According to rev-vdW-DF2, a bilayer of H-WSTe (S-W-Te from the bottom) in AbA CbC stacking (sites lettered from the bottom, anions in capitals) (remark: not checked against measurements; sensitive to the choice of valence shells) has a total energy relative to the AbA BaB configuration of 29.60 meV per unit cell and a vertical separation between the closest atomic planes of neighboring layers of 3.346 Å. At the r²SCAN+rVV10 level, a bilayer of H-MoSeTe (Te-Mo-Se from the bottom) on H-MoSeTe (Se-Mo-Te from the bottom) in AbA CbC stacking (sites lettered from the bottom, anions in capitals) (remark: not checked against measurements) shows a total energy relative to the AbA BaB configuration of 39.78 meV per unit cell, a vertical separation between the closest atomic planes of neighboring layers of 3.845 Å, an interlayer shear phonon frequency with the layers treated as rigid of 7.3 cm^-1 and a rigid-layer breathing mode frequency of 22.8 cm^-1.